* MgZnO2 (Pmc21), Pd on Zn's site, an ordered alloy: hybrid DFT (HSE06) (remark: less sure for a partly filled d or f shell; the host's gap may be too narrow) double donor level (+1/+2) above E$_v$ 0.49 eV, double donor level (+1/+2) below E$_c$ 3.37 eV, donor level (0/+1) above E$_v$ 1.54 eV, donor ionization energy (0/+1) 2.32 eV, acceptor ionization energy (-1/0) 3.05 eV, acceptor level (-1/0) below E$_c$ 0.81 eV